Calculated properties

compound	system	functional	remark	result
reaction of the F⁻ anion with SiH2(GeH3)–GeH3 (model compound for SiGe) that cleaves the Si–Ge linkage in water	no further explicit waters, etchant at 1 mol/L, associative path	r2SCAN-D4/SMD//B3LYP-D4	this method missed its lab check; the change with temperature is unreliable; rough, as its top isn't a saddle; with so few waters the barrier may be far off; ωB97M-V's barriers for Ge and SiGe are far above those from measured etch rates	log10 of the Eyring rate per bond in s⁻¹ (80 °C, 1 mol/L of etchant) 8.2
the aqueous cleavage of the Ge-O bond of Ge(OH)3-OGe(OH)3 (a cluster model of GeO2) by acid hydrolysis with H3O⁺	4 further explicit waters, etchant at 1 mol/L, associative path	LC-ωPBE-D3(BJ)/SMD//B3LYP-D4	this method missed its lab check; the change with temperature is unreliable; probably too high, as the hydronium must stay beside the bond	log10 of the Eyring rate per bond in s⁻¹ (80 °C, 1 mol/L of etchant) 3.4; log10 of the Eyring rate per bond in s⁻¹ (160 °C, 1 mol/L of etchant) 2.9
B(OH)2-OSi(OH)3 + H3O⁺ acid hydrolysis reaction in water (B-O cleavage, borosilicate glass cluster model)	2 further explicit waters, etchant at 1 mol/L, associative path	PBE0-D3(BJ)/SMD//B3LYP-D4	this method missed its lab check; the change with temperature is unreliable; probably too high, as the hydronium must stay beside the bond	log10 of the Eyring rate per bond in s⁻¹ (80 °C, 1 mol/L of etchant) 2.1; log10 of the Eyring rate per bond in s⁻¹ (160 °C, 1 mol/L of etchant) 2.5
acid hydrolysis of the Sn–O bond in the SnO2 cluster model Sn(OH)3-OSn(OH)3 by aqueous H3O⁺	2 further explicit waters, etchant at 1 mol/L, hydrolysis	LC-ωPBE-D3(BJ)/SMD//B3LYP-D4	this method missed its lab check; the change with temperature is unreliable; rough, as its top isn't a saddle; the metal has fewer neighbors than in many solids, so may react far more easily than its film; the metal may hold too few waters; ωB97M-V's barriers on metals are below measured ones; forms with a further bridge, which can be much lower, were left out	log10 of the Eyring rate per bond in s⁻¹ (80 °C, 1 mol/L of etchant) 6.0; log10 of the Eyring rate per bond in s⁻¹ (160 °C, 1 mol/L of etchant) 7.2
aqueous cleavage of the Sn-O bond of Sn(OH)3-OSn(OH)2CH3 (a cluster model of a tin-oxo resist) by acid hydrolysis with H3O⁺	3 further explicit waters, etchant at 1 mol/L, hydrolysis	ωB97M-V/C-PCM//B3LYP-D4	this method missed its lab check; the change with temperature is unreliable; the metal has fewer neighbors than in many solids, so may react far more easily than its film; the metal may hold too few waters; ωB97M-V's barriers on metals are below measured ones; forms with a further bridge, which can be much lower, were left out	log10 of the Eyring rate per bond in s⁻¹ (80 °C, 1 mol/L of etchant) 6.8; log10 of the Eyring rate per bond in s⁻¹ (160 °C, 1 mol/L of etchant) 7.7
reaction SiH(OSiH3)(SiH3)-SiH3 + NH2O⁻ (Si-Si cleavage, aqueous, Si native oxide cluster model)	3 further explicit waters, etchant at 1 mol/L, associative path	LC-ωPBE-D3(BJ)/SMD//B3LYP-D4	this method missed its lab check; the change with temperature is unreliable	log10 of the Eyring rate per bond in s⁻¹ (80 °C, 1 mol/L of etchant) 3.0
Sn–N bond cleavage in SnF3-NHSn(OH)3 (a cluster model of an oxidized tin nitride surface) by H3PO4 in aqueous solution	3 further explicit waters, etchant at 1 mol/L, a path on which the metal first binds the new group	LC-ωPBE-D3(BJ)/SMD//B3LYP-D4	this method missed its lab check; the change with temperature is unreliable; the metal has fewer neighbors than in many solids, so may react far more easily than its film; the metal may hold too few waters; ωB97M-V's barriers on metals are below measured ones; forms with a further bridge, which can be much lower, were left out	log10 of the Eyring rate per bond in s⁻¹ (80 °C, 1 mol/L of etchant) -1.8; log10 of the Eyring rate per bond in s⁻¹ (160 °C, 1 mol/L of etchant) 0.8
wet-chemical scission of the gallium silicate model compound SiF3–OGa(OH)2(H2O) at its Si–O linkage by F⁻ in aqueous medium	3 further explicit waters, etchant at 1 mol/L, associative path	PBE0-D3(BJ)/SMD//B3LYP-D4	this method missed its lab check; the change with temperature is unreliable; the metal has fewer neighbors than in many solids, so may react far more easily than its film; the metal may hold too few waters; forms with a further bridge, which can be much lower, were left out	log10 of the Eyring rate per bond in s⁻¹ (80 °C, 1 mol/L of etchant) 8.5